compound & method & largest C-N bond length inside the adsorbate [Å] \\
\hline
Sc(CH3NCH2)(N(CH3)2) adsorbed on Sc/Si-terminated ScSi(010) (axes c < a < b) & rev-vdW-DF2 & 1.47 \\